Simulation summary

Compound; Symmetry; System; Functional; Remark; Result
monoclinic ZrO2; -; point defect Mn_Zr, charge +2, spin 1/2, about C1 symmetry, nucleus: Zr with 7 O at 2.03 to 2.33 Å, 3.94 Å from the atom with the most spin; hybrid DFT (HSE06); "not checked against measurements; the ground state is unsure; may be spin-contaminated"; "quadrupole interaction constant eQV_zz/h for zirconium-91 -47.4 MHz; η_EFG 0.24"
Hf1 O4 Zr1; Pc; Y_Zr-H_i pair, polar orthorhombic phase, Hf and Zr in alternate (001) planes, charge -1, spin 1/2, about C1 symmetry, nucleus: Zr with 7 O at 2.05 to 2.25 Å, 3.53 Å from the atom with the most spin; DD-PBE0 on HSE06 geometries; "not checked against measurements; this charge is never the stable one"; quadrupole interaction constant eQV_zz/h for zirconium-91 -22.5 MHz